HSEsol predicts that Er substituting for Sr in infinite-layer SrCuO2 (space group P4/mmm) (1 in 8) has a net spin magnetization integrated over the cell of 6 μB and a maximum local spin moment of 2.966 μB.

DFT (PBEsol) gives TaNb4CN4(1 1 0) surface (space group I4mm) (4.4 Å slab) an E_surf of 1.43 J m⁻².

HISS+SOC predicts that SrMg2PtGa(1 0 0) surface (space group I4mm) (4.4 Å slab) (remark: doubtful) has a near-Fermi-level density of states (DOS, window half-width ≈ 0.2 eV) of 0.411 states/eV per atom.

LDA (VWN) gives BaSr2CaO4 (space group P4/mmm) a computed bandgap of 2.23 eV.

r2SCAN meta-GGA gives the Va_Ba (q = 0) defect (next to 4 Cu and 12 Ga) in Ba2CuGa7 (space group P4mm) (30-atom supercell) a near-Fermi-level density of states (DOS, window half-width ≈ 0.4 eV) of 0.371 states/eV per atom.

HSE06 hybrid DFT predicts that Bi2C3N6 (space group R-3c) has a volume of 18.1 Å^3/atom.

HSE06 hybrid DFT predicts that SrYCuSe3(0 1 0) surface (space group P21/m) (8.1 Å slab) has a computed direct gap Eg,dir of 2.652 eV.

HSE06 hybrid DFT predicts that Sn substituting for Ga (site 2 of 3) in In4Ga3AlSb8 (space group Cm) (1 in 6) has a computed HOMO-LUMO energy gap ΔEHL of 0.000 eV.

HSE06 hybrid DFT predicts that LaScNi2Ga2 (space group P-3m1) has a computed bandgap of 0.00 eV.

DFT (PBEsol) predicts that ZnSnSbBi(11-20) surface (space group R3m) (6.8 Å slab) has a near-Fermi-level density of states (DOS, window half-width ≈ 0.2 eV) of 0.576 states/eV per atom.

SevenNet-0 (machine-learned potential) predicts that the Va_N (q = 0) defect (site 1 of 4) in TaNb7N4 (space group P3m1) (48-atom cell, μi = μi(pure element)) has a formation energy of 2.36 eV.

DFT-LDA gives ScHfPd4Ga2 (space group P-6m2) a near-Fermi-level density of states (DOS, window half-width ≈ 0.4 eV) of 0.542 states/eV per atom.

MS1 gives the W_Ti defect (6-fold site) in Ti2Co (space group Fd-3m) (1 of 16 replaced) a near-Fermi-level density of states (DOS, window half-width ≈ 0.4 eV) of 1.108 states/eV per atom.

r2SCAN meta-GGA gives the Sb_Bi defect in La4BiAs2Se (space group P2/m) (1 of 4 replaced) a near-Fermi-level density of states (DOS, window half-width ≈ 0.4 eV) of 0.313 states/eV per atom.

DFT (PBEsol) predicts that CrRuIrGa(1 1 0) surface (space group F-43m) (4.2 Å slab) (remark: not the ground state) has a magnetic moment per atom of 0.00 μB/atom.

SOGGA predicts that LiAgSb2O4 (space group Pm) has a heat of formation of -1.21 eV per atom.

HSE06 hybrid DFT gives the Va_Sb (q = 0) defect in ScSbTe (space group I4/mmm) (30-atom supercell) a computed HOMO-LUMO energy gap ΔEHL of 0.000 eV.

DFT (PBEsol) predicts that the Va_O (q = 0) defect (3-fold site) in BaAl2Ti2O8 (space group P-3) (26-atom cell, μi = μi(pure element)) has a formation energy of 6.08 eV.

r2SCAN meta-GGA predicts that Ge substituting for Al (2-fold site) in RhAl3 (space group P42/mnm) (1 in 24) (remark: doubtful) has a ΔE_sub of 1.02 eV.

r2SCAN meta-GGA predicts that the Au_Ir defect in Sr2CaLaIr (space group P4/mmm) (1 of 6 replaced) has a ΔE_sub of -0.49 eV.

PET-OMAD-S (machine-learned potential) gives the Se_Te (q = 0) defect in Pt3S2Se2Te2 (space group C2/m) (27-atom cell, μi = μi(pure element)) (remark: doubtful: it includes the strain energy of another functional's geometry) a formation energy of -0.09 eV.

DFT (PBEsol) predicts that ScPtIn2(0 0 1) surface (space group Cmcm) (7.6 Å slab) has an E_surf of 1.33 J m⁻².

PET-OMAD-S (machine-learned potential) gives the (100) surface of BaAuIn2Ge (space group I4mm) (9.3 Å film) an E_surf of 0.66 J m⁻².

r2SCAN meta-GGA gives Fe2SnPb3 (space group Fmm2) a density ρ of 10.61 g/cm^3, an average nearest-neighbor distance of 2.870 Å, a unit cell dimension a of 5.465 Å, a unit-cell edge length b of 9.814 Å, a c lattice constant of 9.944 Å and an average distance from Sn to its 15 nearest neighbors of 3.363 Å.